1. Ni<sub>9</sub>V<sub>2</sub>Si (P4/mmm, tetragonal): DFT-r2SCAN V-site V<sub>zz</sub> 1.08 ×10²¹ V/m², (V<sub>xx</sub> − V<sub>yy</sub>)/V<sub>zz</sub> at the V site 0.00, magnitude of C<sub>Q</sub>(V) 1.35 MHz, V NQR frequency ν<sub>NQR</sub> (highest line) 0.290 MHz, Si-site V<sub>zz</sub> 0.04 ×10²¹ V/m², (V<sub>xx</sub> − V<sub>yy</sub>)/V<sub>zz</sub> at the Si site 0.00
2. TaAgS<sub>3</sub> (Pnma, orthorhombic): DFT-r2SCAN Ag-site V<sub>zz</sub> -8.19 ×10²¹ V/m², (V<sub>xx</sub> − V<sub>yy</sub>)/V<sub>zz</sub> at the Ag site 0.20, Ta-site V<sub>zz</sub> -16.7 ×10²¹ V/m², (V<sub>xx</sub> − V<sub>yy</sub>)/V<sub>zz</sub> at the Ta site 0.36, magnitude of C<sub>Q</sub>(Ta) 1283 MHz, Ta NQR frequency ν<sub>NQR</sub> (highest line) 271 MHz
3. In<sub>4</sub>YBa<sub>3</sub> (P4/mmm, tetragonal): DFT-r2SCAN Y-site V<sub>zz</sub> 5.71 ×10²¹ V/m², (V<sub>xx</sub> − V<sub>yy</sub>)/V<sub>zz</sub> at the Y site 0.00
4. Pt<sub>2</sub>La<sub>4</sub>O (I4/mmm, tetragonal): DFT-r2SCAN O-site V<sub>zz</sub> 3.19 ×10²¹ V/m², (V<sub>xx</sub> − V<sub>yy</sub>)/V<sub>zz</sub> at the O site 0.00, magnitude of C<sub>Q</sub>(O) 1.98 MHz, O NQR frequency ν<sub>NQR</sub> (highest line) 0.593 MHz
5. CrInF<sub>6</sub> (R-3, rhombohedral): r2SCAN+U In-site V<sub>zz</sub> -1.17 ×10²¹ V/m², (V<sub>xx</sub> − V<sub>yy</sub>)/V<sub>zz</sub> at the In site 0.00, magnitude of C<sub>Q</sub>(In) 21.9 MHz, In NQR frequency ν<sub>NQR</sub> (highest line) 3.64 MHz, Cr-site V<sub>zz</sub> -0.28 ×10²¹ V/m², (V<sub>xx</sub> − V<sub>yy</sub>)/V<sub>zz</sub> at the Cr site 0.00
6. CoBaP (Cmce, orthorhombic): DFT-r2SCAN Ba-site V<sub>zz</sub> -5.24 ×10²¹ V/m², (V<sub>xx</sub> − V<sub>yy</sub>)/V<sub>zz</sub> at the Ba site 0.18, magnitude of C<sub>Q</sub>(Ba) 29.9 MHz, Ba NQR frequency ν<sub>NQR</sub> (highest line) 15.0 MHz, Co-site V<sub>zz</sub> -9.20 ×10²¹ V/m², (V<sub>xx</sub> − V<sub>yy</sub>)/V<sub>zz</sub> at the Co site 0.50
7. C<sub>5</sub>H<sub>11</sub>ClN<sub>4</sub>O (P2<sub>1</sub>, monoclinic): r2SCAN+rVV10 O-site V<sub>zz</sub> -16.7 ×10²¹ V/m², (V<sub>xx</sub> − V<sub>yy</sub>)/V<sub>zz</sub> at the O site 0.95, magnitude of C<sub>Q</sub>(O) 10.3 MHz, O NQR frequency ν<sub>NQR</sub> (highest line) 2.75 MHz, Cl-site V<sub>zz</sub> -3.10 ×10²¹ V/m², (V<sub>xx</sub> − V<sub>yy</sub>)/V<sub>zz</sub> at the Cl site 0.51
8. TiSi<sub>2</sub>O<sub>6</sub> (C2/c, monoclinic): DFT-r2SCAN Ti-site V<sub>zz</sub> -2.21 ×10²¹ V/m², (V<sub>xx</sub> − V<sub>yy</sub>)/V<sub>zz</sub> at the Ti site 0.50, magnitude of C<sub>Q</sub>(Ti) 13.2 MHz, Ti NQR frequency ν<sub>NQR</sub> (highest line) 2.75 MHz, Si-site V<sub>zz</sub> 1.65 ×10²¹ V/m², (V<sub>xx</sub> − V<sub>yy</sub>)/V<sub>zz</sub> at the Si site 0.03
9. Ba<sub>5</sub>P<sub>2</sub>OS (Cmc2<sub>1</sub>, orthorhombic): r2SCAN+rVV10 O-site V<sub>zz</sub> 1.99 ×10²¹ V/m², (V<sub>xx</sub> − V<sub>yy</sub>)/V<sub>zz</sub> at the O site 0.41, magnitude of C<sub>Q</sub>(O) 1.23 MHz, O NQR frequency ν<sub>NQR</sub> (highest line) 0.358 MHz, S-site V<sub>zz</sub> -0.60 ×10²¹ V/m², (V<sub>xx</sub> − V<sub>yy</sub>)/V<sub>zz</sub> at the S site 0.42
10. CuSc<sub>4</sub>C<sub>2</sub>S (P-6m2, hexagonal): DFT-r2SCAN S-site V<sub>zz</sub> 2.33 ×10²¹ V/m², (V<sub>xx</sub> − V<sub>yy</sub>)/V<sub>zz</sub> at the S site 0.00, magnitude of C<sub>Q</sub>(S) 3.90 MHz, S NQR frequency ν<sub>NQR</sub> (highest line) 1.95 MHz
11. Hf3Mn8Ga (P3m1): DFT-r2SCAN Ga-site V<sub>zz</sub> -3.04 ×10²¹ V/m², (V<sub>xx</sub> − V<sub>yy</sub>)/V<sub>zz</sub> at the Ga site 0.94, magnitude of C<sub>Q</sub>(Ga) 12.6 MHz, Ga NQR frequency ν<sub>NQR</sub> (highest line) 7.16 MHz
12. Mn<sub>20</sub>Si<sub>12</sub>C (P2/m, monoclinic): DFT-r2SCAN C-site V<sub>zz</sub> -0.48 ×10²¹ V/m², (V<sub>xx</sub> − V<sub>yy</sub>)/V<sub>zz</sub> at the C site 0.35
13. CuBiSe<sub>3</sub> (C2/m, monoclinic): r2SCAN+rVV10 Bi-site V<sub>zz</sub> -13.9 ×10²¹ V/m², (V<sub>xx</sub> − V<sub>yy</sub>)/V<sub>zz</sub> at the Bi site 0.91, magnitude of C<sub>Q</sub>(Bi) 142 MHz, Bi NQR frequency ν<sub>NQR</sub> (highest line) 22.0 MHz, Cu-site V<sub>zz</sub> -2.82 ×10²¹ V/m², (V<sub>xx</sub> − V<sub>yy</sub>)/V<sub>zz</sub> at the Cu site 0.29
14. RbCdAlF6 (Imma): DFT-r2SCAN Al-site V<sub>zz</sub> 1.56 ×10²¹ V/m², (V<sub>xx</sub> − V<sub>yy</sub>)/V<sub>zz</sub> at the Al site 0.05, magnitude of C<sub>Q</sub>(Al) 5.53 MHz, Al NQR frequency ν<sub>NQR</sub> (highest line) 1.66 MHz
15. Bi<sub>2</sub>Sr<sub>5</sub>Sb<sub>2</sub> (Cmce, orthorhombic): r2SCAN+rVV10 Bi-site V<sub>zz</sub> -3.35 ×10²¹ V/m², (V<sub>xx</sub> − V<sub>yy</sub>)/V<sub>zz</sub> at the Bi site 0.55, magnitude of C<sub>Q</sub>(Bi) 34.2 MHz, Bi NQR frequency ν<sub>NQR</sub> (highest line) 5.55 MHz, Sb-site V<sub>zz</sub> 48.6 ×10²¹ V/m², (V<sub>xx</sub> − V<sub>yy</sub>)/V<sub>zz</sub> at the Sb site 0.04
16. Zn<sub>4</sub>ScCa (Pmmm, orthorhombic): DFT-r2SCAN Ca-site V<sub>zz</sub> 0.51 ×10²¹ V/m², (V<sub>xx</sub> − V<sub>yy</sub>)/V<sub>zz</sub> at the Ca site 0.69, magnitude of C<sub>Q</sub>(Ca) 0.504 MHz, Ca NQR frequency ν<sub>NQR</sub> (highest line) 0.103 MHz, Sc-site V<sub>zz</sub> -1.77 ×10²¹ V/m², (V<sub>xx</sub> − V<sub>yy</sub>)/V<sub>zz</sub> at the Sc site 0.25